Relaxed structures from a DFT study of the reaction As-Se + HF → As-F + H-Se of one molecule with one As-Se bond in amorphous As2Se3

They can include metastable forms, forms that only their symmetry keeps from distorting, and reference structures, such as a clean host or a free molecule. Many lattices were held, and may come from another functional. Learned potentials proposed many of the starting structures, and made any amorphous part.

A cell of the film after the gas was taken out (42 As and 63 Se atoms), relaxed in r2SCAN+rVV10:
105
Lattice="14.9012 -0.2211 -0.0206 -0.2177 14.3998 -0.0265 -0.032 -0.0269 14.0221" pbc="T T T"
As 10.954 9.761 0.128
Se 1.715 12.046 0.152
As 12.31 3.683 0.405
As 5.572 6.122 0.435
As 4.595 1.246 0.641
As 2.012 4.195 0.847
As 1.05 0.576 0.957
As 9.326 5.359 1.124
Se 1.223 6.462 1.388
Se 13.565 11.958 1.717
Se 6.307 10.726 1.822
Se 0.453 2.795 1.992
Se 4.024 3.772 2.235
Se 9.481 7.53 2.203
Se 8.345 2.525 2.388
As 3.953 10.534 2.393
As 8.674 12.635 2.424
Se 3.408 0.04 2.68
Se 10.824 13.83 2.707
As 7.147 7.511 2.785
As 14.722 10.076 2.753
As 6.65 0.96 3.008
Se 12.612 8.967 3.04
As 10.558 2.697 3.439
Se 4.025 8.328 3.39
As 13.184 6.632 3.457
Se 0.686 6.923 3.635
Se 9.302 10.68 3.738
As 3.317 2.087 3.895
As 7.08 9.763 3.895
Se 14.737 0.177 4.223
Se 7.393 13.565 4.225
Se 13.569 3.531 4.513
Se 3.879 11.526 4.597
Se 10.819 0.649 4.731
As 7.329 5.99 4.801
Se 5.532 1.935 4.912
Se 0.195 11.37 4.91
As 13.206 12.67 4.939
Se 10.052 4.332 5.118
Se 5.055 6.186 5.518
As 4.236 9.352 5.615
Se 12.804 6.764 5.835
As 13.826 1.584 5.906
Se 8.65 7.651 6.051
As 12.223 4.489 6.24
Se 1.954 9.114 6.416
Se 11.962 9.895 6.521
Se 1.166 2.346 6.826
As 4.923 4.241 7.032
Se 2.011 5.52 7.033
Se 2.42 13.477 7.003
As 8.506 0.92 7.067
Se 13.231 13.242 7.301
Se 7.302 3.868 7.358
Se 9.148 13.06 7.435
Se 5.689 11.668 7.611
As 13.676 10.892 7.907
Se 10.317 2.201 8.021
As 7.399 8.007 8.088
As 0.497 4.121 8.305
As 2.174 7.611 8.292
As 11.066 8.986 8.577
As 1.327 0.178 8.711
Se 8.795 9.875 8.704
Se 14.744 7.608 8.843
As 3.931 12.767 8.755
Se 6.956 0.687 8.937
As 7.403 12.766 9.033
Se 4.809 5.278 9.2
Se 3.116 1.632 9.584
As 2.583 10.857 9.579
As 7.062 4.548 9.685
Se 8.385 6.571 9.743
Se 12.224 10.681 9.849
Se 13.233 1.469 9.902
As 10.877 0.935 10.002
Se 0.886 12.426 10.244
Se 1.603 3.265 10.31
As 12.753 3.718 10.711
As 0.282 8.754 11.079
As 10.42 2.97 11.428
Se 4.05 10.843 11.541
As 3.958 7.523 11.714
As 9.303 12.069 11.71
Se 13.134 7.537 11.806
As 6.386 -0.052 11.949
Se 1.615 6.959 12.014
Se 9.879 8.797 12.2
Se 4.513 5.257 12.372
As 2.983 12.899 12.365
Se 8.033 10.187 12.603
Se 6.17 2.139 12.701
Se 13.991 3.703 12.755
Se 8.352 13.971 12.87
Se 14.164 -0.035 13.232
Se 2.539 1.427 13.318
Se 7.658 5.647 13.405
As 14.252 11.999 13.378
Se 11.082 12.094 13.377
Se 10.913 1.911 13.505
Se 11.069 5.561 13.545
Se 4.899 8.369 13.783
Se 13.068 8.559 13.934
Se 4.951 13.226 13.882

A cell of the film with the gas or its products, at a minimum along the reaction's path (42 As, 1 F, 1 H and 63 Se atoms), relaxed in r2SCAN+rVV10:
107
Lattice="14.4986 0.0658 0.3982 0.066 14.5726 -0.5141 0.3982 -0.5143 14.3585" pbc="T T T"
F 0.844 8.698 -0.197
Se 4.409 5.584 0.188
As 11.786 3.478 0.432
Se 7.686 3.26 0.548
Se 8.501 13.614 0.537
As 0.906 13.88 0.505
H 0.895 8.708 0.762
Se 12.388 6.996 0.865
As 8.763 8.581 1.295
Se 0.257 11.667 1.35
Se 3.179 14.084 1.273
As 14.47 5.89 1.374
Se 2.623 3.334 1.54
Se 10.93 1.553 1.605
Se 10.069 10.507 1.772
Se 13.721 3.616 1.854
Se 3.843 10.292 1.935
As 4.862 4.148 2.036
As 6.991 12.865 2.25
As 8.876 2.39 2.521
As 3.477 7.999 2.732
As 9.698 4.748 2.846
Se 6.811 8.475 2.847
Se 1.103 8.507 2.972
Se 11.504 13.196 3.131
Se 5.869 0.416 3.189
Se 14.545 6.49 3.728
As 5.417 10.44 3.731
Se 10.194 7.835 3.756
As 13.783 12.612 3.778
As 2.142 -0.067 3.934
As 2.108 3.692 3.904
Se 7.561 5.193 3.855
Se 4.005 5.165 4.16
Se 8.195 13.088 4.34
Se 11.149 4.489 4.748
As 8.112 7.46 4.698
Se 3.552 12.988 4.696
Se 13.068 10.563 4.819
Se 3.296 1.801 4.92
Se 4.303 8.683 4.95
As 10.861 11.616 4.879
Se 13.554 1.665 5.106
As 11.14 2.129 5.211
As 1.636 11.758 5.509
As 6.458 0.122 5.604
Se 7.578 2.244 5.741
Se 7.568 10.401 6.467
Se 11.057 13.332 6.601
As 1.928 4.449 6.962
Se 2.367 6.791 6.951
Se 0.68 13.451 6.999
As 5.942 11.972 7.196
Se 2.834 10.74 7.342
As 13.718 2.204 7.448
Se 14.031 4.613 7.449
Se 10.937 6.813 7.352
Se 11.327 2.38 7.656
Se 8.035 4.867 7.77
Se 14.05 8.803 7.759
Se 7.509 13.737 7.913
Se 10.685 10.083 8.034
As 8.028 2.471 8.11
Se 3.739 -0.055 8.321
As 12.125 12.025 8.31
As 7.745 8.949 8.443
As 0.817 7.239 8.749
As 2.311 12.776 8.659
Se 5.345 8.692 8.826
As 10.057 5.305 9.004
As 12.008 8.295 8.954
Se 5.871 2.498 9.17
Se 2.603 4.089 9.285
As 5.472 10.973 9.522
As 5.674 0.171 9.788
Se 2.172 8.696 10.116
Se 7.772 10.664 10.131
Se 11.18 13.348 10.093
As 0.679 3.113 10.253
Se 9.162 6.968 10.581
Se 14.06 11.054 10.557
Se 1.522 0.898 10.883
Se 4.809 5.806 10.936
As 13.285 13.245 11.321
Se 8.744 3.705 11.573
Se 12.132 5.176 11.739
As 2.841 6.973 11.73
As 4.017 13.593 11.67
As 6.15 7.485 12.069
Se 8.213 0.232 12.167
Se 1.263 3.905 12.46
As 9.866 5.651 12.479
Se 11.932 8.8 12.599
Se 1.898 12.73 12.61
Se 5.844 12.466 12.79
As 13.37 6.884 12.914
As 13.863 10.3 12.861
Se 4.542 1.188 13.01
Se 12.994 1.535 12.98
Se 4.163 8.569 12.951
As 0.852 1.582 13.122
As 9.517 2.031 13.111
Se 12.77 12.356 13.526
As 6.572 0.099 13.976
Se 6.868 6.141 14.005
Se 7.83 9.458 14.034
As 9.714 10.956 14.008

A cell of the film with the gas or its products, at a minimum along the reaction's path (42 As, 1 F, 1 H and 63 Se atoms), relaxed in r2SCAN+rVV10:
107
Lattice="14.4986 0.0658 0.3982 0.066 14.5726 -0.5141 0.3982 -0.5143 14.3585" pbc="T T T"
Se 4.484 5.548 0.22
H 12.334 7.607 0.18
As 11.826 3.536 0.486
As 0.987 13.878 0.531
Se 7.694 3.279 0.56
Se 8.575 13.597 0.575
Se 3.26 14.083 1.296
Se 0.316 11.66 1.361
Se 2.692 3.331 1.549
As 14.382 6.053 1.498
Se 12.21 7.057 1.542
As 8.782 8.529 1.514
Se 10.948 1.619 1.665
Se 3.882 10.379 1.822
Se 13.789 3.69 1.854
Se 10.059 10.477 1.971
As 4.949 4.116 2.072
As 7.039 12.888 2.28
As 8.875 2.437 2.548
As 3.373 8.134 2.656
As 9.63 4.811 2.907
Se 6.705 8.466 2.894
Se 1.023 8.581 2.862
Se 5.929 0.439 3.232
Se 11.55 13.198 3.157
Se 0.299 6.415 3.447
As 5.378 10.526 3.684
As 13.836 12.627 3.784
As 2.179 3.716 3.897
Se 7.472 5.154 3.933
As 2.216 -0.068 3.955
Se 9.978 7.873 4.03
Se 4.097 5.157 4.154
Se 8.244 13.088 4.37
Se 3.645 12.995 4.716
Se 11.112 4.518 4.778
As 7.837 7.432 4.826
Se 3.356 1.809 4.927
Se 4.148 8.85 4.901
Se 13.136 10.599 4.877
As 10.93 11.651 4.945
Se 13.587 1.711 5.068
As 11.166 2.149 5.211
As 1.742 11.725 5.515
As 6.531 0.136 5.649
Se 7.692 2.236 5.795
Se 7.649 10.419 6.481
Se 11.136 13.377 6.653
Se 2.465 6.735 6.846
As 2.026 4.389 6.99
Se 0.748 13.437 6.967
As 6.007 11.97 7.216
As 13.767 2.166 7.422
Se 10.989 6.805 7.38
Se 2.904 10.76 7.392
Se 14.129 4.568 7.491
Se 11.384 2.42 7.651
Se 14.131 8.82 7.746
Se 8.08 4.89 7.821
Se 7.564 13.741 7.943
Se 10.76 10.114 8.044
As 8.099 2.492 8.169
Se 3.793 -0.025 8.329
As 12.21 12.054 8.343
As 7.815 8.953 8.449
As 0.929 7.202 8.649
As 2.356 12.816 8.668
Se 5.422 8.686 8.821
As 12.077 8.314 8.918
As 10.098 5.323 9.065
Se 5.922 2.51 9.181
Se 2.712 4.113 9.327
As 5.54 10.965 9.535
As 5.719 0.185 9.804
Se 2.274 8.636 10.047
Se 11.252 13.353 10.134
Se 7.839 10.657 10.15
As 0.783 3.154 10.321
Se 9.208 7.025 10.62
Se 14.166 11.088 10.633
Se 1.568 0.912 10.925
Se 4.968 5.792 10.932
As 13.358 13.292 11.354
Se 8.83 3.778 11.622
As 2.896 6.841 11.599
As 13.384 7.32 11.686
As 4.075 13.597 11.682
Se 12.197 5.246 11.783
Se 8.273 0.288 12.178
As 6.132 7.531 12.164
Se 1.348 3.904 12.54
As 9.899 5.748 12.543
Se 11.872 8.938 12.622
Se 1.974 12.717 12.639
Se 5.919 12.475 12.78
As 13.87 10.389 12.944
Se 4.597 1.192 13.033
Se 13.021 1.601 13.02
Se 4.03 8.449 13
F 14.458 7.131 13.129
As 0.892 1.604 13.17
As 9.569 2.073 13.155
Se 12.816 12.458 13.577
As 6.628 0.109 13.984
Se 6.91 6.191 14.058
Se 7.951 9.388 14.101
As 9.804 10.903 14.164

A cell of the film after the reaction (42 As, 1 F, 1 H and 63 Se atoms), relaxed in r2SCAN+rVV10:
107
Lattice="14.4986 0.0658 0.3982 0.066 14.5726 -0.5141 0.3982 -0.5143 14.3585" pbc="T T T"
Se 4.483 5.552 0.234
As 11.859 3.517 0.513
As 0.99 13.897 0.529
Se 7.701 3.3 0.564
Se 8.564 13.615 0.576
Se 3.263 14.093 1.3
Se 0.316 11.685 1.365
As 14.422 6.003 1.496
Se 12.259 7.018 1.505
As 8.799 8.549 1.505
Se 2.706 3.324 1.561
Se 10.942 1.612 1.672
Se 3.892 10.356 1.832
Se 13.837 3.632 1.863
Se 10.069 10.501 1.961
As 4.956 4.123 2.086
As 7.021 12.908 2.276
As 8.881 2.461 2.552
As 3.406 8.109 2.673
Se 1.058 8.579 2.849
As 9.655 4.834 2.904
Se 6.735 8.475 2.905
Se 5.926 0.465 3.235
Se 11.542 13.212 3.163
Se 0.262 6.439 3.441
As 5.386 10.521 3.695
As 13.828 12.633 3.79
As 2.179 3.712 3.908
Se 7.5 5.174 3.942
As 2.21 -0.069 3.956
Se 10.02 7.888 4.012
Se 4.094 5.156 4.171
Se 8.232 13.095 4.364
Se 3.639 12.992 4.714
Se 11.152 4.53 4.762
As 7.886 7.448 4.828
Se 13.123 10.582 4.839
Se 3.339 1.805 4.949
Se 4.178 8.834 4.917
As 10.927 11.651 4.941
Se 13.587 1.704 5.081
As 11.169 2.164 5.207
As 1.734 11.728 5.52
As 6.531 0.15 5.649
Se 7.702 2.243 5.795
Se 7.648 10.43 6.482
Se 11.168 13.379 6.641
Se 2.449 6.745 6.844
As 2.011 4.399 6.985
Se 0.748 13.439 6.977
As 6.006 11.981 7.213
As 13.756 2.166 7.433
Se 10.983 6.814 7.374
Se 2.904 10.76 7.391
Se 14.115 4.571 7.49
Se 11.372 2.423 7.651
Se 14.124 8.83 7.744
Se 8.082 4.895 7.818
Se 7.565 13.751 7.939
Se 10.751 10.123 8.041
As 8.096 2.498 8.172
Se 3.795 -0.027 8.326
As 12.211 12.054 8.347
As 7.818 8.968 8.454
As 0.916 7.21 8.649
As 2.36 12.815 8.673
Se 5.425 8.696 8.829
As 12.069 8.324 8.915
As 10.097 5.333 9.06
Se 5.912 2.518 9.171
Se 2.699 4.118 9.321
As 5.54 10.977 9.534
As 5.72 0.195 9.8
Se 2.267 8.634 10.052
Se 7.84 10.676 10.149
Se 11.255 13.366 10.13
As 0.771 3.152 10.313
Se 9.199 7.036 10.61
Se 14.162 11.087 10.644
Se 1.564 0.914 10.913
Se 4.959 5.794 10.937
As 13.358 13.293 11.356
Se 8.824 3.787 11.62
As 2.884 6.838 11.604
As 13.376 7.345 11.701
As 4.073 13.609 11.679
Se 12.187 5.265 11.804
Se 8.276 0.305 12.182
As 6.118 7.535 12.171
Se 1.337 3.904 12.531
As 9.877 5.764 12.538
Se 11.862 8.954 12.637
Se 1.976 12.724 12.64
Se 5.92 12.493 12.781
Se 4.596 1.205 13.027
Se 13.027 1.588 13.032
Se 4.014 8.442 13.012
As 13.861 10.396 12.96
F 14.461 7.144 13.129
As 0.902 1.599 13.164
As 9.573 2.09 13.159
Se 12.813 12.472 13.583
As 6.627 0.126 13.985
Se 6.906 6.199 14.065
Se 7.948 9.401 14.105
As 9.796 10.924 14.158
H 12.56 6.517 14.392

A cell of the film with the gas or its products, at a minimum along the reaction's path (42 As, 1 F, 1 H and 63 Se atoms), relaxed in r2SCAN+rVV10:
107
Lattice="14.4986 0.0658 0.3982 0.066 14.5726 -0.5141 0.3982 -0.5143 14.3585" pbc="T T T"
Se 4.453 5.517 0.242
As 11.868 3.476 0.46
As 0.938 13.862 0.546
Se 7.676 3.216 0.557
Se 8.542 13.592 0.574
Se 12.435 7.038 0.943
As 8.802 8.566 1.334
Se 3.209 14.073 1.313
As 14.52 5.928 1.449
Se 0.299 11.646 1.393
Se 10.947 1.565 1.606
Se 2.681 3.317 1.591
Se 10.092 10.495 1.826
Se 13.796 3.625 1.885
Se 3.888 10.284 1.895
As 4.925 4.117 2.114
As 7.035 12.846 2.289
As 8.91 2.428 2.541
As 3.441 8.015 2.705
As 9.702 4.81 2.778
Se 6.814 8.47 2.847
Se 1.097 8.541 2.879
Se 5.909 0.399 3.216
Se 11.523 13.181 3.183
As 5.415 10.433 3.731
Se 14.615 6.529 3.788
Se 10.187 7.86 3.804
As 13.803 12.584 3.815
Se 7.585 5.193 3.869
As 2.169 -0.069 3.97
As 2.158 3.685 3.952
Se 4.06 5.149 4.214
Se 8.223 13.084 4.386
Se 11.199 4.575 4.636
As 8.087 7.464 4.713
Se 3.562 12.963 4.724
Se 13.082 10.525 4.83
Se 4.276 8.692 4.936
As 10.891 11.604 4.939
Se 3.345 1.786 4.951
As 11.137 2.201 5.039
Se 13.54 1.682 5.099
As 1.642 11.735 5.531
As 6.482 0.119 5.633
Se 7.607 2.241 5.786
Se 7.582 10.388 6.5
Se 11.126 13.321 6.657
Se 2.27 6.679 6.883
As 1.825 4.336 7.011
Se 0.681 13.422 7.029
As 5.95 11.956 7.221
Se 10.91 6.813 7.35
Se 2.842 10.713 7.36
As 13.521 2.1 7.476
Se 11.138 2.39 7.464
Se 13.93 4.501 7.571
Se 7.98 4.886 7.82
Se 14.033 8.801 7.758
Se 10.68 10.065 8.043
Se 7.51 13.724 7.953
As 7.981 2.484 8.168
Se 3.738 -0.09 8.343
As 12.129 11.984 8.379
As 7.748 8.925 8.472
As 0.776 7.189 8.71
As 2.313 12.744 8.686
Se 5.347 8.661 8.834
As 10.034 5.313 8.996
As 12.002 8.278 8.958
Se 5.8 2.487 9.171
Se 2.573 4.083 9.322
As 5.465 10.942 9.537
As 5.662 0.161 9.813
Se 2.175 8.62 10.062
Se 7.76 10.634 10.166
Se 11.152 13.225 10.201
F 11.576 2.429 10.341
As 0.684 3.08 10.35
H 10.733 2.816 10.578
Se 9.187 6.951 10.634
Se 14.106 11.008 10.629
Se 1.57 0.87 10.946
Se 4.813 5.752 10.96
As 13.296 13.203 11.359
Se 8.873 3.644 11.592
As 2.786 6.87 11.654
As 4.041 13.557 11.707
Se 12.228 5.206 11.776
As 6.065 7.472 12.136
Se 8.235 0.2 12.2
Se 1.326 3.872 12.54
As 9.952 5.635 12.504
Se 11.936 8.804 12.643
Se 1.931 12.695 12.656
Se 5.865 12.415 12.822
As 13.887 10.267 12.926
As 13.401 6.922 12.992
Se 4.006 8.459 13.005
Se 4.572 1.147 13.059
Se 13.088 1.497 13.057
As 0.94 1.547 13.204
As 9.559 1.951 13.193
Se 12.853 12.346 13.594
As 6.593 0.044 14.016
Se 6.881 6.118 14.005
Se 7.927 9.419 14.003
As 9.786 10.943 14.046

A cell of the film with the gas or its products, at a minimum along the reaction's path (42 As, 1 F, 1 H and 63 Se atoms), relaxed in r2SCAN+rVV10:
107
Lattice="14.4986 0.0658 0.3982 0.066 14.5726 -0.5141 0.3982 -0.5143 14.3585" pbc="T T T"
Se 4.416 5.538 0.238
Se 7.68 3.254 0.545
As 11.83 3.491 0.475
As 0.933 13.884 0.542
Se 8.525 13.603 0.551
Se 12.404 7.028 0.932
As 8.802 8.578 1.348
Se 3.21 14.078 1.295
As 14.5 5.939 1.426
Se 0.298 11.663 1.372
Se 10.925 1.587 1.642
Se 2.655 3.315 1.579
Se 10.1 10.511 1.809
Se 13.778 3.633 1.866
Se 3.895 10.292 1.882
As 4.9 4.121 2.092
As 7.035 12.844 2.276
As 8.868 2.435 2.535
As 3.451 8.025 2.696
As 9.685 4.801 2.812
Se 1.103 8.548 2.847
Se 6.824 8.493 2.871
Se 5.899 0.389 3.214
Se 11.529 13.191 3.175
As 5.41 10.455 3.731
Se 14.608 6.542 3.763
Se 10.192 7.855 3.803
As 13.808 12.59 3.803
As 2.142 3.687 3.943
Se 7.564 5.21 3.88
As 2.167 -0.069 3.952
Se 4.044 5.15 4.197
Se 8.231 13.079 4.37
Se 11.17 4.547 4.678
As 8.098 7.473 4.729
Se 3.562 12.968 4.711
Se 13.091 10.525 4.808
Se 3.335 1.788 4.938
Se 4.27 8.712 4.93
As 10.898 11.6 4.918
Se 13.54 1.679 5.083
As 11.129 2.175 5.098
As 1.646 11.728 5.511
As 6.486 0.107 5.627
Se 7.605 2.229 5.774
Se 7.563 10.382 6.486
Se 11.122 13.307 6.647
Se 2.294 6.718 6.87
As 1.875 4.371 6.969
Se 0.675 13.407 7.01
As 5.945 11.957 7.215
Se 2.846 10.715 7.346
Se 10.917 6.758 7.384
As 13.592 2.107 7.456
Se 11.209 2.377 7.529
Se 13.984 4.515 7.535
Se 14.019 8.774 7.742
Se 8.012 4.848 7.808
Se 7.513 13.714 7.949
Se 10.674 10.029 7.994
As 8.008 2.453 8.155
Se 3.74 -0.084 8.326
As 12.097 11.957 8.374
As 7.735 8.919 8.458
As 0.785 7.185 8.696
As 2.316 12.747 8.665
Se 5.336 8.668 8.84
As 11.992 8.261 8.957
As 10.026 5.274 9.056
Se 5.832 2.475 9.17
Se 2.648 4.086 9.277
As 5.472 10.949 9.538
As 5.663 0.152 9.805
Se 2.161 8.629 10.059
Se 7.77 10.631 10.149
Se 11.083 13.128 10.224
F 12.062 2.309 10.314
As 0.734 3.13 10.274
Se 9.138 6.965 10.621
Se 14.103 10.977 10.623
Se 1.55 0.897 10.891
Se 4.815 5.776 10.972
H 12.418 2.11 11.183
As 13.247 13.148 11.341
Se 8.685 3.727 11.611
As 2.776 6.879 11.653
As 4.028 13.602 11.689
Se 12.109 5.162 11.792
Se 8.22 0.229 12.183
As 6.043 7.508 12.156
Se 1.271 3.894 12.503
As 9.828 5.653 12.524
Se 11.902 8.783 12.629
Se 1.904 12.756 12.635
Se 5.851 12.459 12.801
As 13.868 10.22 12.916
Se 4.568 1.191 13.04
As 13.335 6.871 12.961
Se 3.967 8.477 13.011
Se 13.04 1.398 13.14
As 0.942 1.566 13.142
As 9.515 2.043 13.106
Se 12.845 12.305 13.585
As 6.589 0.085 14.002
Se 7.894 9.435 14.034
As 9.761 10.947 14.034
Se 6.832 6.181 14.052

A cell of the film with the gas or its products, at a minimum along the reaction's path (42 As, 1 F, 1 H and 63 Se atoms), relaxed in r2SCAN+rVV10:
107
Lattice="14.4986 0.0658 0.3982 0.066 14.5726 -0.5141 0.3982 -0.5143 14.3585" pbc="T T T"
Se 4.545 5.512 0.168
Se 8.524 2.896 0.309
As 0.836 13.907 0.51
Se 8.573 13.626 0.575
As 12.074 3.446 0.702
Se 12.526 7.016 0.891
As 0.176 5.971 0.979
Se 3.111 14.145 1.246
As 8.847 8.551 1.339
Se 0.232 11.68 1.353
Se 2.975 3.242 1.485
Se 4.092 10.269 1.729
Se 10.107 10.488 1.87
Se 14.09 3.728 1.957
As 5.212 4.1 1.973
Se 11.49 1.535 2.083
As 6.919 13 2.222
As 9.225 2.225 2.546
As 3.389 8.124 2.631
Se 1.072 8.731 2.804
As 9.918 4.64 2.874
Se 6.862 8.352 2.871
Se 5.854 0.563 3.142
Se 11.452 13.198 3.176
Se 0.23 6.593 3.312
As 5.561 10.394 3.634
Se 7.72 5.137 3.721
As 2.347 3.724 3.785
Se 10.298 7.838 3.797
As 13.742 12.616 3.788
As 2.091 -0.087 3.933
Se 4.351 5.023 4.101
Se 8.115 13.165 4.315
Se 3.542 12.928 4.597
As 8.226 7.367 4.7
Se 13.018 10.57 4.826
Se 11.201 4.441 4.894
Se 4.235 8.812 4.858
As 10.813 11.621 4.933
Se 3.23 1.762 4.972
Se 13.6 1.597 5.223
As 11.212 2.081 5.387
As 1.657 11.673 5.449
As 6.413 0.236 5.589
Se 7.596 2.321 5.718
Se 7.554 10.381 6.381
Se 11.009 13.333 6.658
As 2.071 4.456 6.931
Se 2.464 6.815 6.922
Se 0.631 13.365 6.896
As 5.93 11.97 7.08
Se 2.849 10.731 7.327
Se 14.178 4.624 7.355
Se 10.979 6.708 7.447
As 13.839 2.224 7.537
Se 14.044 8.742 7.667
Se 7.459 13.788 7.747
Se 11.461 2.405 7.828
Se 7.887 5.005 7.772
Se 10.699 9.992 7.882
As 7.989 2.612 8.092
Se 3.654 -0.053 8.225
As 7.746 8.979 8.395
As 11.993 11.974 8.374
As 2.249 12.772 8.591
As 0.838 7.215 8.657
Se 5.347 8.768 8.844
As 12.033 8.286 8.944
Se 5.793 2.509 9.074
As 9.844 5.399 9.134
Se 2.672 4.102 9.283
As 5.524 11.071 9.442
As 5.605 0.171 9.654
Se 7.841 10.761 10.008
Se 2.117 8.707 10.068
As 0.749 3.167 10.313
Se 10.907 12.895 10.327
Se 9.145 7.234 10.593
Se 14.064 10.997 10.584
Se 1.513 0.903 10.882
Se 4.817 5.901 10.918
As 13.131 13.144 11.293
H 9.582 3.079 11.535
As 2.724 6.906 11.597
As 3.899 13.419 11.644
Se 8.413 3.962 11.708
Se 11.929 5.135 11.836
Se 7.933 0.164 11.992
F 10.612 1.587 12.065
As 5.956 7.668 12.133
Se 1.454 3.911 12.502
As 9.691 5.847 12.529
Se 11.896 8.784 12.642
Se 1.749 12.756 12.585
Se 4.448 1.079 12.81
As 13.295 6.823 12.884
As 13.875 10.214 12.878
Se 5.621 12.382 12.991
Se 3.837 8.457 13.074
As 1.08 1.583 13.187
Se 13.229 1.584 13.17
As 9.852 0.56 13.353
Se 12.863 12.312 13.563
As 6.416 0.054 13.879
Se 6.86 6.323 13.962
Se 7.945 9.447 14.057
As 9.815 10.952 14.095

A cell of the film after the reaction (42 As, 1 F, 1 H and 63 Se atoms), relaxed in r2SCAN+rVV10:
107
Lattice="14.4986 0.0658 0.3982 0.066 14.5726 -0.5141 0.3982 -0.5143 14.3585" pbc="T T T"
Se 4.503 5.523 0.199
Se 8.362 2.915 0.344
As 0.835 13.874 0.536
Se 8.58 13.615 0.587
As 12.024 3.437 0.655
Se 12.496 7.017 0.906
As 0.138 5.947 0.98
Se 3.112 14.124 1.27
As 8.828 8.549 1.358
Se 0.255 11.643 1.38
Se 2.916 3.24 1.511
Se 4.048 10.27 1.784
Se 14.025 3.703 1.932
Se 10.104 10.484 1.866
Se 11.397 1.537 2.028
As 5.147 4.105 2.006
As 6.96 12.96 2.252
As 9.151 2.252 2.555
As 3.405 8.096 2.666
Se 1.079 8.677 2.838
As 9.863 4.66 2.864
Se 6.853 8.377 2.897
Se 5.858 0.509 3.168
Se 11.48 13.168 3.187
Se 0.205 6.547 3.319
As 5.528 10.406 3.676
As 2.297 3.698 3.819
Se 7.681 5.138 3.76
Se 10.273 7.823 3.802
As 13.763 12.573 3.813
As 2.099 -0.102 3.957
Se 4.277 5.039 4.128
Se 8.156 13.152 4.343
Se 3.559 12.927 4.632
As 8.201 7.371 4.722
Se 13.033 10.523 4.838
Se 11.194 4.46 4.853
Se 4.24 8.787 4.895
Se 3.246 1.752 4.979
As 10.84 11.599 4.952
Se 13.583 1.607 5.188
As 11.193 2.099 5.335
As 1.674 11.664 5.469
As 6.421 0.19 5.61
Se 7.555 2.301 5.745
Se 7.57 10.37 6.418
Se 11.072 13.326 6.658
As 2.039 4.438 6.947
Se 2.439 6.795 6.932
Se 0.66 13.365 6.915
As 5.948 11.957 7.121
Se 2.862 10.717 7.346
Se 14.145 4.599 7.402
Se 10.962 6.745 7.434
As 13.8 2.195 7.515
Se 14.05 8.761 7.704
Se 11.421 2.394 7.781
Se 7.953 4.934 7.79
Se 7.488 13.765 7.788
Se 10.703 10.029 7.985
As 8.023 2.538 8.109
Se 3.694 -0.068 8.268
As 7.768 8.972 8.434
As 12.069 11.993 8.385
As 2.273 12.759 8.612
As 0.831 7.209 8.682
Se 5.368 8.749 8.874
As 12.036 8.278 8.967
As 9.927 5.352 9.119
Se 5.858 2.478 9.174
Se 2.679 4.08 9.287
As 5.535 11.049 9.484
As 5.643 0.133 9.713
Se 2.129 8.684 10.093
Se 7.852 10.75 10.051
As 0.758 3.139 10.312
Se 11.055 13.14 10.253
Se 9.142 7.134 10.614
Se 14.026 10.961 10.614
Se 1.533 0.883 10.893
Se 4.822 5.889 10.933
H 7.309 4.591 11.435
As 13.231 13.156 11.353
Se 8.523 3.767 11.607
As 2.736 6.903 11.633
As 3.903 13.407 11.675
Se 11.923 5.069 11.864
Se 7.976 0.052 12.024
F 10.507 1.822 12.142
As 5.983 7.645 12.156
Se 1.43 3.89 12.508
As 9.655 5.72 12.528
Se 11.835 8.75 12.647
Se 1.755 12.721 12.616
Se 4.471 1.054 12.858
As 13.25 6.8 12.893
As 13.812 10.185 12.908
Se 5.612 12.335 13.004
Se 13.204 1.554 13.141
Se 3.869 8.475 13.073
As 1.055 1.562 13.188
As 9.844 0.686 13.372
Se 12.819 12.288 13.592
As 6.444 -0.006 13.904
Se 6.84 6.306 14.016
Se 7.897 9.453 14.1
As 9.785 10.937 14.092
